orthorhombic Ga4AlAs2Sb3 (space group Imm2)
functional: DFT-r2SCAN
calculated minimum direct energy gap: 0.441 eV

Na2La2SbCl5 (space group I4/mmm)
functional: GW (G₀W₀@HSE06)
calculated minimum direct energy gap: 0.856 eV

monoclinic Sn2Te5 (space group C2/m)
functional: M11
calculated minimum direct energy gap: 4.770 eV

monoclinic YTeS (space group Cm)
functional: B1WC
calculated minimum direct energy gap: 1.959 eV

orthorhombic Si2CN4 (space group Aea2), -4.5% (010) biaxial strain
functional: GFN1-xTB (tight binding)
calculated minimum direct energy gap: 3.619 eV

triclinic C16H10ZnN4O2 (space group P-1)
functional: rVV10
calculated minimum direct energy gap: 2.402 eV

orthorhombic LaCu2BiO2Se2 (space group Cmm2), in the LaCu2BiO2Te2 lattice
functional: M05
calculated minimum direct energy gap: 2.068 eV
median optical transition energy: 6.206 eV

orthorhombic Cd3MgS2Te2 (space group Pmm2), +0.8% (100) biaxial strain
functional: DFT-HSE06
calculated minimum direct energy gap: 1.707 eV

monoclinic Cs2PbF2Br4 (space group C2/m)
functional: B3PW91
calculated minimum direct energy gap: 2.747 eV

C18H12N2O2 (space group C2), at 2 GPa
functional: rVV10
calculated minimum direct energy gap: 2.637 eV

SeOF2 (space group P21/m)
functional: TASK
calculated minimum direct energy gap: 5.367 eV

monoclinic C6H8N2O2 (space group P21/c), +2.4% (001) biaxial strain
functional: RS-DDH
calculated minimum direct energy gap: 4.579 eV